Calculated properties

Crystal	Space group	Theory	Shear modulus μ [GPa]	Young modulus [GPa]
HgAlSiAs3	C222	r2SCAN+rVV10	36	93
orthorhombic Cs$_4$In$_3$AlSi$_2$P$_8$	P2$_1$2$_1$2, orthorhombic	r2SCAN+rVV10	21	52
NaAl2TaN4	P-3m1	r2SCAN+rVV10	110	270
NdGaCl4	I41/amd	r2SCAN+rVV10	14	37